DFT results

Crystal & Symmetry & System & experiment & Theory & Result \\
\hline
Sr$_2$VNbO$_6$ & C2/m & spin polarization neglected & - & PBEsol & density of states within about 0.4 eV of the Fermi level 0.359 states/eV per atom \\
W2Rh2CoAl5 & P-1 & P-1 order & - & HSE06 & density of states within about 0.4 eV of the Fermi level 0.298 states/eV per atom \\
Al4BiAs2 & P1 & - & - & PBEsol & density of states within about 0.4 eV of the Fermi level 0.246 states/eV per atom \\
TiV3Cr8 & P-4m2 & - & - & r2SCAN & density of states within about 0.4 eV of the Fermi level 0.978 states/eV per atom \\
Sc4ZnAuAg6 & I4mm & - & - & r2SCAN+rVV10+SOC & density of states within about 0.4 eV of the Fermi level 0.304 states/eV per atom \\
Zr$_3$In$_2$S$_6$ & C2/m & - & - & PBEsol & density of states within about 0.4 eV of the Fermi level 0.353 states/eV per atom \\
niobium dioxide & C2/m & - & NbO2 (tetragonal, I41/a): shear modulus = 97.19 GPa (296 K, Hill average from single-crystal constants, ultrasonic pulse), Poisson's ratio = 0.319 (296 K, Hill average from single-crystal constants, ultrasonic pulse), longitudinal speed of sound = 7.877 km/s (298 K, Hill average from single-crystal constants, ultrasonic pulse) & PBEsol & density of states within about 0.4 eV of the Fermi level 0.311 states/eV per atom; shear modulus (Hill average) 46.48 GPa; Young's modulus (Hill average) 128.3 GPa; energy relative to the I41/a structure 35.04 meV/atom; Poisson's ratio (Hill average) 0.380; longitudinal speed of sound in a polycrystal 6.798 km/s \\
Zr$_2$Ni$_{12}$Si$_7$ & P$\bar{3}$ & biaxially strained by -3.6% in the (11$\bar{2}$0) plane & - & rMS-RPBEl & density of states within about 0.4 eV of the Fermi level 0.474 states/eV per atom \\
NiPtTe$_{10}$ & C2/m & biaxially strained by +1% in the (001) plane & - & PBEsol & density of states within about 0.4 eV of the Fermi level 0.444 states/eV per atom; energy relative to the unstrained cell 1.480 meV/atom; mean in-plane stress, positive in tension 0.811 GPa \\
Co6TaSi4 & P-6m2 & - & - & LDA & density of states within about 0.4 eV of the Fermi level 0.740 states/eV per atom \\
TaV$_3$Cu$_2$ & P1 & - & - & r2SCAN & density of states within about 0.4 eV of the Fermi level 0.851 states/eV per atom; energy relative to the Amm2 order 19.87 meV/atom \\
Pd$_3$Te$_8$ & R$\bar{3}$ & under 2 GPa & - & LDA & density of states within about 0.4 eV of the Fermi level 0.517 states/eV per atom \\
FeCoPd$_4$Ni$_5$ & Cm & under biaxial strain of +3% in the (001) plane, other dimensions fixed & - & BEEF-vdW & density of states within about 0.4 eV of the Fermi level 1.144 states/eV per atom; spin polarisation near the Fermi level -66.20 %; largest spin moment on one atom 2.993 μB \\
Ag$_2$Zn$_5$Al & Pbam & - & - & WC & density of states within about 0.4 eV of the Fermi level 0.273 states/eV per atom \\
Sn$_8$GePb$_7$ & P$\bar{4}$ & - & - & SCAN & density of states within about 0.4 eV of the Fermi level 0.192 states/eV per atom \\
Sn$_5$SiGe$_6$ & P3m1 & - & - & PBEsol & density of states within about 0.4 eV of the Fermi level 0.093 states/eV per atom \\